1. titanium nitride (Ti2N) (No. 136), vacancy-mediated vanadium diffusion, substitutional on the Ti site, paired with V_Ti: r2SCAN meta-GGA (remark: not checked against measurements; activation energies built on it missed their lab check) migration barrier (in all three dimensions) 2.73 eV, top of the highest hop in which the guest moves (above the lowest guest-vacancy pair) 2.73 eV
2. zinc-blende GaP (No. 216), Va_Ga-mediated Y_Ga diffusion, path: the lowest for long-range travel, charge -3: r2SCAN meta-GGA (remark: not checked against measurements) migration barrier 2.53 eV, migration volume (positive if pressure raises the barrier) 0.5 Å³, slope of the migration barrier with tensile biaxial strain in the (001) plane (minimum over orientations) -56 meV/%, slope of the migration barrier with tensile biaxial strain in the (001) plane (maximum over orientations) 77 meV/%, slope of the migration barrier with tensile strain under uniaxial stress along [110] (minimum over orientations) -40 meV/%, slope of the migration barrier with tensile strain under uniaxial stress along [110] (maximum over orientations) 90 meV/%
3. diffusion of the interstitial B along the coincidence interface of tetragonal MoSi2(110) with N-terminated TiN(111), 4:9 supercell match, relative rotation 0.1°, with the strain (0.9% and 0.6%) applied to TiN: RPBE (remark: the same calculation in r2SCAN missed its lab check; an idealized interface; some host atoms leave their sites in the lowest form) migration barrier (along [-111]) 2.24 eV, migration barrier (in the plane, perpendicular to [-111]) 2.24 eV, migration barrier in the easiest direction minus the bulk's 0.45 eV, migration barrier in the easiest direction minus the bulk's, plus the segregation energy -2.04 eV
4. diffusion of a vacant Ta site along the (11-21) twin boundary in TaN of WC type: RPBE (remark: not checked against measurements) migration barrier (along [1-100]) 2.10 eV, migration barrier (along [11-2-6]) 2.10 eV, migration barrier in the easiest direction minus the bulk's 0.39 eV, migration barrier in the easiest direction minus the bulk's, plus the segregation energy -0.55 eV
5. Ni2Al3 (P-3m1), Y migration by the vacancy mechanism, on Ni's site, paired with a vacancy of Ni: optB86b-vdW on r2SCAN geometries (remark: not checked against measurements; activation energies built on it missed their lab check) migration barrier (within the (001) plane) 3.08 eV, upper bound on the migration barrier (in all three dimensions) 3.20 eV, top of the highest hop in which the guest moves (above the lowest guest-vacancy pair) 3.08 eV
6. molybdenum nitride (MoN) (No. 62), Ga hopping between interstitial positions, b < c < a: r2SCAN meta-GGA (remark: not checked against measurements; the perfect host can distort, which makes this less sure) migration barrier (along [010]) 2.04 eV, migration barrier (within the (100) plane) 2.12 eV, migration barrier (in all three dimensions) 2.77 eV, solution energy at the highest saddle (against bulk Ga) 9.81 eV, energy of the true interstitial above the lowest form, where it takes a host atom's site 0.83 eV, migration barrier as a true interstitial, never resting on a host atom's site 1.95 eV
7. niobium nitride (Nb4N3) (No. 139), vacancy-mediated Cr diffusion, substitutional on the Nb site, paired with V_Nb: RPBE on r2SCAN geometries (remark: not checked against measurements; activation energies built on it missed their lab check) migration barrier (within the (001) plane) 3.13 eV, upper bound on the migration barrier (in all three dimensions) 3.74 eV, top of the highest hop in which the guest moves (above the lowest guest-vacancy pair) 1.66 eV
8. HfC (Fm-3m), Sb migration by the interstitial mechanism: PBEsol on r2SCAN geometries (remark: not checked against measurements) migration barrier (in all three dimensions) 4.46 eV, solution energy at the highest saddle (against bulk Sb) 14.14 eV, energy of the true interstitial above the lowest form, where it takes a host atom's site 3.01 eV, migration barrier as a true interstitial, never resting on a host atom's site 1.45 eV
9. tungsten carbide (W2C) (No. 162), vacancy-mediated Be diffusion, substitutional on the W site, paired with V_W: PBEsol on r2SCAN geometries (remark: not checked against measurements; activation energies built on it missed their lab check) migration barrier (within the (001) plane) 2.52 eV, upper bound on the migration barrier (in all three dimensions) 2.83 eV, top of the highest hop in which the guest moves (above the lowest guest-vacancy pair) 2.37 eV
10. diffusion of the pair of substitutional Si and a vacancy on Al sites in bulk CsCl-type IrAl: DFT (PBEsol) (remark: not checked against measurements) migration barrier 2.56 eV
11. cobalt silicide (CoSi2) (No. 225), Be hopping between interstitial positions: r2SCAN meta-GGA (remark: not checked against measurements) migration barrier (in all three dimensions) 2.45 eV, solution energy at the highest saddle (against bulk Be) 3.11 eV
12. intermetallic RuAl (No. 221), vacancy-mediated Y diffusion, substitutional on the Ru site, paired with V_Ru: r2SCAN meta-GGA (remark: not checked against measurements; an upper bound; activation energies built on it missed their lab check) migration barrier (in all three dimensions) 2.18 eV, top of the highest hop in which the guest moves (above the lowest guest-vacancy pair) 1.18 eV
13. tantalum silicide (TaSi2) (No. 180), vacancy-mediated Cd diffusion, substitutional on the Si site, paired with V_Si: PBEsol on r2SCAN geometries (remark: not checked against measurements; activation energies built on it missed their lab check) migration barrier (within the (001) plane) 0.96 eV, upper bound on the migration barrier (in all three dimensions) 1.01 eV, top of the highest hop in which the guest moves (above the lowest guest-vacancy pair) 0.89 eV
14. niobium silicide (NbSi2) (No. 180), Ir hopping between interstitial positions: r2SCAN meta-GGA (remark: not checked against measurements) migration barrier (along [100]) 1.93 eV, migration barrier (in all three dimensions) 2.26 eV, solution energy at the highest saddle (against bulk Ir) 4.08 eV
15. hafnium nitride (HfN) (No. 225), vacancy-mediated Sc diffusion, substitutional on the Hf site, paired with V_Hf: RPBE on r2SCAN geometries (remark: not checked against measurements; activation energies built on it missed their lab check) migration barrier (in all three dimensions) 4.37 eV, top of the highest hop in which the guest moves (above the lowest guest-vacancy pair) 3.66 eV
16. molybdenum silicide (MoSi2) (No. 139), vacancy-mediated vanadium diffusion, substitutional on the Mo site, paired with V_Mo: optB86b-vdW on r2SCAN geometries (remark: not checked against measurements; an upper bound; activation energies built on it missed their lab check) migration barrier (within the (001) plane) 5.88 eV, upper bound on the migration barrier (in all three dimensions) 8.11 eV, top of the highest hop in which the guest moves (above the lowest guest-vacancy pair) 5.37 eV
17. molybdenum silicide (Mo3Si) (No. 223), vacancy-mediated Bi diffusion, substitutional on the Mo site, paired with V_Mo: RPBE on r2SCAN geometries (remark: not checked against measurements; an upper bound; activation energies built on it missed their lab check) migration barrier (along [010]) 3.46 eV, upper bound on the migration barrier (in all three dimensions) 3.48 eV, top of the highest hop in which the guest moves (above the lowest guest-vacancy pair) 2.03 eV
18. vanadium nitride (V2N) (No. 162), vacancy-mediated Au diffusion, on the V sublattice, in a pair with one V vacancy: r2SCAN meta-GGA (remark: not checked against measurements; activation energies built on it missed their lab check) migration barrier (within the (001) plane) 3.14 eV, upper bound on the migration barrier (in all three dimensions) 3.33 eV, top of the highest hop in which the guest moves (above the lowest guest-vacancy pair) 3.14 eV
19. tantalum carbide (TaC) (No. 225), vacancy-mediated Rh diffusion, substitutional on the C site, paired with V_C: PBEsol on r2SCAN geometries (remark: not checked against measurements; activation energies built on it missed their lab check) migration barrier (in all three dimensions) 3.03 eV, top of the highest hop in which the guest moves (above the lowest guest-vacancy pair) 2.19 eV
20. intermetallic NiAl (No. 221), vacancy-mediated Os diffusion, Os substituting for Al together with an Al vacancy as the initial state, whose lowest-energy solute-vacancy complex places Os on an Ni site: PBEsol on r2SCAN geometries (remark: not checked against measurements; a lower, disordered structure isn't counted; an upper bound; activation energies built on it missed their lab check) migration barrier (in all three dimensions) 1.97 eV, top of the highest hop in which the guest moves (above the lowest guest-vacancy pair) 1.25 eV
21. diffusion of the pair of substitutional Mg and a vacancy on Al sites along the Σ5 (310)[001] symmetric tilt grain boundary in L12 Al3Sc: DFT (PBEsol) (remark: not checked against measurements) migration barrier (along [001]) 1.32 eV, migration barrier (along [1-30]) 2.19 eV, migration barrier in the easiest direction minus the bulk's 0.30 eV, migration barrier in the easiest direction minus the bulk's, plus the segregation energy -1.05 eV
22. intermetallic PtAl2 (No. 225), vacancy-mediated Rh diffusion, substitutional on the Al site, paired with V_Al: PBEsol on r2SCAN geometries (remark: not checked against measurements; activation energies built on it missed their lab check) migration barrier (in all three dimensions) 2.10 eV, top of the highest hop in which the guest moves (above the lowest guest-vacancy pair) 2.16 eV
23. cubic Y2O3 (No. 206), Ta hopping between interstitial positions, path: the lowest for long-range travel, charge +2: r2SCAN meta-GGA (remark: a change of spin could lower the barrier; not checked against measurements) migration barrier 2.40 eV, migration volume (positive if pressure raises the barrier) 0.6 Å³
24. titanium aluminum carbide (Ti2AlC) (No. 194), vacancy-mediated Hf diffusion, substitutional on the Al site, paired with V_Al: optB86b-vdW on r2SCAN geometries (remark: not checked against measurements; an upper bound; activation energies built on it missed their lab check) migration barrier (within the (001) plane) 0.96 eV, top of the highest hop in which the guest moves (above the lowest guest-vacancy pair) 0.69 eV